First-principles data

PBEsol gives Ca2Ni3CuSiGe in P3m1 a ΔHf of -0.46 eV atom⁻¹.

PBEsol gives Co₂PtGaGe in Amm2 (at 6 GPa) a net spin moment of 0.00 Bohr magnetons per atom.